ωB97M-V//r2SCAN+rVV10 gives the reaction Si-H* + SiMe3(OMe) → Si-SiMe3* + MeOH (ligand exchange on a hydrogen-ended surface) on Si(100) (2×1) surface with two H per dimer, one on each dimer atom (in-plane supercell area 1.18 nm²) (remark: not checked against measurements) a pre-reaction adsorption energy, negative when bound of -0.43 eV, a net reaction energy including product desorption, from separated reactants to separated products of 0.64 eV, a ΔE$_{rxn}$ from the separated reactants to the adsorbed products, prior to desorption of 0.35 eV and a product desorption energy of 0.29 eV.

HSE06-D3(BJ)//r2SCAN+rVV10 with a CCSD(T) cluster correction predicts that the reaction O-H* + NbF5 → O-NbF4* + HF (first ligand exchange) on hydroxylated α-cristobalite SiO$_{2}$(101) (single silanols, 4.9 OH/nm²) (A$_{cell}$ = 1.63 nm²) (remark: not checked against measurements) has a reactant E$_{ad}$ (negative for exothermic adsorption) of -1.31 eV, a reaction energy after byproduct desorption, relative to the separated reactants of -0.27 eV, an energy of the adsorbed products relative to the separated reactants, prior to desorption of -1.17 eV and a gaseous product desorption energy of 0.90 eV.